Crystal & System & Method & Result \\
\hline
vapor-phase ligand metathesis of RuHF₄ with BH₃ giving RuH₂F₃ and BH₂F & - & ωB97X-D3(BJ) & internuclear separation of the reacting Ru–F bond in the first reactant 1.83 Å; Mayer's bond order for the reacting ruthenium-fluorine bond in the first-listed reactant 0.88; net charge on the Ru atom in reactant 1 by Hirshfeld partitioning 0.88 e; bond distance d(B–H) (reactant 2, reacting bond) 1.20 Å; Mayer bond index for the B-H bond that reacts in the second reactant 0.98; q(B) (Hirshfeld, second reactant) 0.18 e \\
homogeneous gas-phase silylation step RuF₅ + SiHCl₃ → Ru(SiCl₃)F₄ + HF & - & ωB97X-D3(BJ) & internuclear separation of the reacting Ru–F bond in the first reactant 1.83 Å; Mayer's bond order for the reacting ruthenium-fluorine bond in the first-listed reactant 0.89; net charge on the Ru atom in reactant 1 by Hirshfeld partitioning 1.02 e; bond distance d(H–Si) (reactant 2, reacting bond) 1.47 Å; Mayer bond index for the H-Si bond that reacts in the second reactant 0.94 \\
the transition state of the gas-phase protolysis RuF5 + (CH3)2NNH2 → Ru(CH3N(CH3)NH)F4 + HF & quartet path & ωB97X-D3(BJ) & length of the breaking Ru–F bond 2.06 Å; bond order (Mayer) of the Ru–F bond undergoing cleavage 0.45; length of the breaking H–N bond 1.18 Å; bond order (Mayer) of the H–N bond undergoing cleavage 0.58; bond-forming Ru···N distance 2.29 Å; Ru–N Mayer bond order (forming bond) 0.40 \\
the transition state of the gas-phase ligand exchange RuOF4 + SiH2Cl2 → RuH(O)F3 + SiHCl2F & singlet path & ωB97X-D3(BJ) & length of the breaking Ru–F bond 1.98 Å; bond order (Mayer) of the Ru–F bond undergoing cleavage 0.49; length of the breaking Si–H bond 1.56 Å; bond order (Mayer) of the Si–H bond undergoing cleavage 0.56; bond-forming Ru···H distance 1.88 Å; Ru–H Mayer bond order (forming bond) 0.36 \\